DFT results

* 4H-silicon carbide in P6₃mc, complex of an As atom occupying a Si lattice site and H in an interstitial position (As_Si–Hᵢ), 4H polytype, charge +1, spin 1/2, on the quasi-cubic site of Si, about Cs symmetry, nucleus: C with 1 H at 1.13 Å and 3 Si at 1.87 to 1.88 Å, 2.38 Å from the atom with the most spin: hybrid DFT (HSE06) (remark: this charge is never the stable one) ¹³C isotropic hyperfine parameter a_iso 177 MHz, dipolar part of the ¹³C hyperfine interaction, (A∥ − A_iso)/2 1.16 MHz, local spin population from Voronoi analysis 0.066 electrons, atomic s spin population ρs (PAW sphere) 0.023 electrons, p-orbital spin population in the atom's PAW sphere 0.004 electrons